free-standing (011) slab of polar orthorhombic (Pca21) Hf0.5Zr0.5O2 with 8 cation layers, P ∥ c, alt. Hf/Zr planes, Cl⁻ ads. on (+) face, H⁺ ads. on (−) face, 1 each per 37 Å² | PBEsol on r2SCAN+rVV10 geometries (remark: not checked against measurements) | surface formation energy (mean of both faces, relative to the crystal and free HCl at 0 K): 1.01 J/m2 | energy measured from the monoclinic (P21/c) bulk and a reservoir of free HCl at 0 K: 351.2 meV per cation | energy of the parent bulk crystal relative to the bulk monoclinic (P21/c) phase: 55.2 meV per cation
isolated slab with 8 metal-atom layers built from bulk P21/c ZrO2 in the (110) orientation, both surfaces substituted, each with 1 × (3 O → 2 N) per 39 Å² | one-shot HSE06 on r2SCAN+rVV10 orbitals and geometries (remark: not checked against measurements) | surface formation energy (mean of both faces, relative to the crystal and free NH3 and H2O at 0 K): 3.23 J/m2 | relative energy (references: monoclinic P21/c bulk, free NH3 and free H2O, 0 K): 971.7 meV per cation | ΔE per 3 O → 2 N substitution (vs. bare film, NH3 in, H2O out, negative if favorable): 4.472 eV | ionisation energy minus that of the adsorbate-free film (taken from the bulk valence band edge, mean of both sides): -0.19 eV